Computed values

Task: estimate the HSE06 on r2SCAN geometries result for an O atom (bonded to 2 Ga and 1 Zn; 2.74 Å from the defect) at an O vacancy (charge +2; the missing O was bonded to 2 Ga and 1 Zn; nearest metals Ga at 1.6 Å, Ga at 2.4 Å, Zn at 2.8 Å, Ga at 3.4 Å and Ga at 3.6 Å) in non-crystalline Ga-Zn oxide of metal composition Ga:Zn = 5:1 (remark: such values missed their lab check; a learned potential made the glass).
Answer: quadrupole coupling C_Q of ¹⁷O 5.83 MHz

Task: estimate the r2SCAN with semicore states result for an O atom (bonded to 1 Ga and 2 Zn at 1.82 to 1.98 Å) in non-crystalline Ga-Zn oxide of metal composition Ga:Zn = 1:2 (defect-free, melt-quenched sample 7) (remark: such values missed their lab check; a learned potential made the glass; the sign means little, as η is near 1).
Answer: quadrupole coupling C_Q of ¹⁷O 4.87 MHz

Q: What does r²SCAN give for an O atom (bonded to 1 In and 3 Zn; 3.22 Å from the defect) at an O vacancy holding two H (charge +2; as one H on metal and a hydroxyl; the missing O was bonded to 2 In and 1 Zn; nearest metals Zn at 1.9 Å, In at 2.0 Å, In at 2.0 Å, In at 3.2 Å and Zn at 3.9 Å) in non-crystalline In-Zn oxide of metal composition In:Zn = 1:2 (remark: such values missed their lab check; a learned potential made the glass)?
A: The quadrupole coupling C_Q of ¹⁷O is -3.28 MHz and the field-gradient asymmetry η is 0.61.

Q: What does r²SCAN give for an O atom (bonded to 1 In, 1 Ga and 1 Zn; 3.44 Å from the defect) at an O vacancy (charge 0; the missing O was bonded to 1 In and 2 Zn; nearest metals Zn at 1.6 Å, In at 1.6 Å, Zn at 1.9 Å, Ga at 3.4 Å and Ga at 3.6 Å) in amorphous In-Ga-Zn oxide (In:Ga:Zn = 1:2:1) (remark: such values missed their lab check; a learned potential made the glass; the sign means little, as η is near 1)?
A: The quadrupole coupling C_Q of ¹⁷O is 3.94 MHz and the field-gradient asymmetry η is 0.95.

Task: estimate the r²SCAN result for an O atom (bonded to 3 Ga; 4.00 Å from the defect) at an O vacancy holding two H (charge 0; as two H on metals; the missing O was bonded to 2 Ga and 1 Zn; nearest metals Ga at 1.7 Å, Zn at 1.8 Å, Ga at 2.1 Å, Ga at 3.0 Å and Ga at 3.3 Å) in non-crystalline Ga-Zn oxide of metal composition Ga:Zn = 2:1 (remark: such values missed their lab check; a learned potential made the glass).
Answer: quadrupole coupling C_Q of ¹⁷O 5.08 MHz and field-gradient asymmetry η 0.86

Task: estimate the LAK on r2SCAN geometries result for an O atom (bonded to 2 In and 2 Ga; 3.88 Å from the defect) at an O vacancy (charge 0; the missing O was bonded to 4 In; nearest metals In at 1.8 Å, In at 1.9 Å, In at 2.4 Å, In at 2.5 Å and Ga at 3.5 Å) in amorphous In-Ga oxide (In:Ga = 2:1) (remark: such values missed their lab check; a learned potential made the glass).
Answer: quadrupole coupling C_Q of ¹⁷O -3.44 MHz

Q: What does LAK on r2SCAN geometries give for an O atom (bonded to 1 In and 2 Ga; 3.01 Å from the defect) at an O vacancy (charge +2; the missing O was bonded to 1 In, 1 Ga and 1 Zn; nearest metals Zn at 2.3 Å, In at 2.4 Å, Ga at 2.6 Å, In at 3.0 Å and In at 3.2 Å) in a-InGaZnO (In:Ga:Zn = 2:3:1) (remark: such values missed their lab check; a learned potential made the glass; includes a lasting rearrangement of the glass)?
A: The quadrupole coupling C_Q of ¹⁷O is 4.54 MHz.

Q: What does HSE06 on r2SCAN geometries give for an O atom (bonded to 3 In; 2.98 Å from the defect) at an O vacancy (charge +2; the missing O was bonded to 3 In; nearest metals In at 2.1 Å, In at 2.2 Å, In at 2.5 Å, In at 3.4 Å and In at 3.8 Å) in am-In2O3 (remark: such values missed their lab check; a learned potential made the glass)?
A: The quadrupole coupling C_Q of ¹⁷O is 5.88 MHz.

Q: What does r2SCAN with semicore states give for an O atom (bonded to 3 In and 1 Zn at 2.03 to 2.38 Å) in non-crystalline In-Zn oxide of metal composition In:Zn = 2:1 (defect-free, melt-quenched sample 3) (remark: such values missed their lab check; a learned potential made the glass)?
A: The quadrupole coupling C_Q of ¹⁷O is 2.28 MHz.

Task: estimate the HSE06 on r2SCAN geometries result for an O atom (bonded to 1 In, 1 Ga and 1 Zn; 2.66 Å from the defect) at interstitial H (charge -1; as H on metal; nearest metals Zn at 1.7 Å, In at 1.9 Å, Zn at 2.5 Å, Ga at 2.9 Å and In at 3.2 Å) in amorphous In-Ga-Zn oxide (In:Ga:Zn = 5:1:3) (remark: such values missed their lab check; a learned potential made the glass; usually not the lowest form at this charge).
Answer: quadrupole coupling C_Q of ¹⁷O 5.37 MHz

Task: estimate the HSE06 on r2SCAN geometries result for an O atom (bonded to 3 In, 1 Ga and 1 Zn; 3.91 Å from the defect) at interstitial H (charge +1; as a hydroxyl; nearest metals Zn at 2.3 Å, Ga at 2.4 Å, In at 2.6 Å, Ga at 3.0 Å and In at 3.0 Å) in a-InGaZnO (In:Ga:Zn = 3:2:1) (remark: such values missed their lab check; a learned potential made the glass).
Answer: quadrupole coupling C_Q of ¹⁷O -2.97 MHz

Q: What does HSE06 on r2SCAN geometries give for an O atom (bonded to 4 Zn; 2.79 Å from the defect) at an O vacancy holding two H (charge 0; as two H on metals; the missing O was bonded to 2 In and 2 Zn; nearest metals Zn at 1.9 Å, In at 2.2 Å, In at 2.5 Å, Zn at 2.7 Å and Zn at 3.6 Å) in non-crystalline In-Zn oxide of metal composition In:Zn = 1:5 (remark: such values missed their lab check; a learned potential made the glass)?
A: The quadrupole coupling C_Q of ¹⁷O is 3.77 MHz.

Q: What does HSE06 on r2SCAN geometries give for an O atom (bonded to 3 Ga; 3.76 Å from the defect) at an O vacancy holding two H (charge 0; as two H on metals; the missing O was bonded to 1 In, 1 Ga and 2 Zn; nearest metals Zn at 1.9 Å, Zn at 2.0 Å, In at 2.2 Å, Ga at 2.3 Å and Ga at 3.6 Å) in a-InGaZnO (In:Ga:Zn = 1:4:1) (remark: such values missed their lab check; a learned potential made the glass; includes a lasting rearrangement of the glass)?
A: The quadrupole coupling C_Q of ¹⁷O is 6.15 MHz.

Q: What does HSE06 on r2SCAN geometries give for an O atom (bonded to 1 In and 2 Zn; 3.08 Å from the defect) at an O vacancy holding two H (charge 0; as two H on metals; the missing O was bonded to 4 Zn; nearest metals Zn at 1.7 Å, Zn at 2.0 Å, Zn at 2.5 Å, Zn at 3.1 Å and Zn at 3.4 Å) in non-crystalline In-Zn oxide of metal composition In:Zn = 1:3 (remark: such values missed their lab check; a learned potential made the glass; includes a lasting rearrangement of the glass)?
A: The quadrupole coupling C_Q of ¹⁷O is 5.72 MHz.

Task: estimate the HSE06 on r2SCAN geometries result for an O atom (bonded to 1 In and 2 Ga; 1.95 Å from the defect) at interstitial H (charge +1; as a hydroxyl; nearest metals Ga at 2.4 Å, Ga at 2.6 Å, Ga at 2.9 Å, Ga at 2.9 Å and In at 3.1 Å) in non-crystalline In-Ga oxide of metal composition In:Ga = 1:5 (remark: such values missed their lab check; a learned potential made the glass; includes a lasting rearrangement of the glass; the sign means little, as η is near 1).
Answer: quadrupole coupling C_Q of ¹⁷O -4.35 MHz

Q: What does LAK on r2SCAN geometries give for an O atom (bonded to 3 Ga at 1.86 to 1.98 Å) in am-Ga2O3 (defect-free, melt-quenched sample 5) (remark: such values missed their lab check; a learned potential made the glass)?
A: The quadrupole coupling C_Q of ¹⁷O is 5.01 MHz.

Q: What does LAK on r2SCAN geometries give for an O atom (bonded to 3 In and 1 Ga at 1.87 to 2.28 Å) in non-crystalline In-Ga oxide of metal composition In:Ga = 1:2 (defect-free, melt-quenched sample 5) (remark: such values missed their lab check; a learned potential made the glass)?
A: The quadrupole coupling C_Q of ¹⁷O is 2.48 MHz.

Q: What does r2SCAN with semicore states give for an O atom (bonded to 3 In and 1 Ga at 2.05 to 2.32 Å) in a-InGaZnO (In:Ga:Zn = 3:1:1) (defect-free, melt-quenched sample 5) (remark: such values missed their lab check; a learned potential made the glass; the sign means little, as η is near 1)?
A: The quadrupole coupling C_Q of ¹⁷O is 2.73 MHz.

Task: estimate the LAK on r2SCAN geometries result for an O atom (bonded to 1 In, 1 Ga and 2 Zn; 3.43 Å from the defect) at an O vacancy holding one H (charge -1; as H on metal; the missing O was bonded to 2 In and 1 Zn; nearest metals In at 1.8 Å, In at 1.9 Å, Zn at 2.2 Å, Ga at 2.8 Å and Ga at 3.0 Å) in am-InGaZnO4 (remark: such values missed their lab check; a learned potential made the glass; the structure isn't a minimum in HSE06; it may ionize in a larger cell; metals trap two of the electrons, and in HSE06 such forms are almost never as stable as charge +1).
Answer: quadrupole coupling C_Q of ¹⁷O -1.84 MHz

Q: What does r²SCAN give for an O atom (bonded to 2 In, 1 Ga and 1 Zn; 3.11 Å from the defect) at an O vacancy (charge 0; the missing O was bonded to 1 In, 1 Ga and 2 Zn; nearest metals Zn at 1.8 Å, In at 1.9 Å, Zn at 1.9 Å, Ga at 2.5 Å and Zn at 3.4 Å) in a-InGaZnO (In:Ga:Zn = 1:1:2) (remark: such values missed their lab check; a learned potential made the glass)?
A: The quadrupole coupling C_Q of ¹⁷O is -2.27 MHz and the field-gradient asymmetry η is 0.76.

Task: estimate the r2SCAN with semicore states result for an O atom (bonded to 4 In at 2.10 to 2.35 Å) in non-crystalline In-Ga oxide of metal composition In:Ga = 3:1 (defect-free, melt-quenched sample 7) (remark: such values missed their lab check; a learned potential made the glass).
Answer: quadrupole coupling C_Q of ¹⁷O 2.77 MHz